DFT results

GaInO7Zn4 (space group #194); r2SCAN; Pugh's ratio B/G 3.10; longitudinal wave speed c_L 6.23 km/s; sound velocity v_T (shear mode) 2.96 km/s; average sound velocity 3.33 km/s; Debye temp. 436 K; minimum lattice thermal conductivity κ_min 1.3 W/mK
AlPd4Pt4 (space group #139); r2SCAN (remark: metallic, and in good metals electrons carry most of the heat); Pugh's ratio B/G 3.57; longitudinal wave speed c_L 4.45 km/s; sound velocity v_T (shear mode) 2.01 km/s; average sound velocity 2.26 km/s; Debye temp. 274 K; minimum lattice thermal conductivity κ_min 0.78 W/mK
CSbY3 (space group #63); r2SCAN (remark: metallic, and in good metals electrons carry most of the heat); Pugh's ratio B/G 1.56; longitudinal wave speed c_L 5.15 km/s; sound velocity v_T (shear mode) 3.02 km/s; average sound velocity 3.35 km/s; Debye temp. 348 K; minimum lattice thermal conductivity κ_min 0.76 W/mK
C18H16CuNa2O16 (space group #2); r2SCAN+rVV10; Pugh's ratio B/G 2.28; longitudinal wave speed c_L 4.79 km/s; sound velocity v_T (shear mode) 2.52 km/s; average sound velocity 2.81 km/s; Debye temp. 399 K; minimum lattice thermal conductivity κ_min 1.2 W/mK
Nb3Sn2V3 (space group #155); r2SCAN (remark: metallic, and in good metals electrons carry most of the heat); Pugh's ratio B/G 2.88; longitudinal wave speed c_L 5.14 km/s; sound velocity v_T (shear mode) 2.50 km/s; average sound velocity 2.81 km/s; Debye temp. 325 K; minimum lattice thermal conductivity κ_min 0.85 W/mK
CrO3V (space group #148); r2SCAN+U; Pugh's ratio B/G 2.11; longitudinal wave speed c_L 8.61 km/s; sound velocity v_T (shear mode) 4.64 km/s; average sound velocity 5.18 km/s; Debye temp. 717 K; minimum lattice thermal conductivity κ_min 2.2 W/mK
Cu4Mn (space group #87); r2SCAN (remark: metallic, and in good metals electrons carry most of the heat); Pugh's ratio B/G 2.46; longitudinal wave speed c_L 5.09 km/s; sound velocity v_T (shear mode) 2.61 km/s; average sound velocity 2.93 km/s; Debye temp. 380 K; minimum lattice thermal conductivity κ_min 1.1 W/mK
CaLaCu2Si2 (space group P-3m1); r2SCAN (remark: metallic, and in good metals electrons carry most of the heat); Pugh's ratio B/G 1.65; longitudinal wave speed c_L 5.29 km/s; sound velocity v_T (shear mode) 3.06 km/s; average sound velocity 3.40 km/s; Debye temp. 368 K; minimum lattice thermal conductivity κ_min 0.84 W/mK
Ba4In5SnSr (space group #187); r2SCAN (remark: metallic, and in good metals electrons carry most of the heat); Pugh's ratio B/G 1.84; longitudinal wave speed c_L 3.07 km/s; sound velocity v_T (shear mode) 1.72 km/s; average sound velocity 1.92 km/s; Debye temp. 174 K; minimum lattice thermal conductivity κ_min 0.34 W/mK
Au5GeIn4 (space group #1); r2SCAN (remark: metallic, and in good metals electrons carry most of the heat); Pugh's ratio B/G 4.98; longitudinal wave speed c_L 2.84 km/s; sound velocity v_T (shear mode) 1.13 km/s; average sound velocity 1.28 km/s; Debye temp. 138 K; minimum lattice thermal conductivity κ_min 0.37 W/mK
Ca11Re4O24 (space group I41); r2SCAN; Pugh's ratio B/G 2.10; longitudinal wave speed c_L 5.57 km/s; sound velocity v_T (shear mode) 3.00 km/s; average sound velocity 3.35 km/s; Debye temp. 428 K; minimum lattice thermal conductivity κ_min 1.2 W/mK
Ga3NiY2 (space group #25); r2SCAN (remark: metallic, and in good metals electrons carry most of the heat); Pugh's ratio B/G 1.70; longitudinal wave speed c_L 4.94 km/s; sound velocity v_T (shear mode) 2.84 km/s; average sound velocity 3.15 km/s; Debye temp. 349 K; minimum lattice thermal conductivity κ_min 0.82 W/mK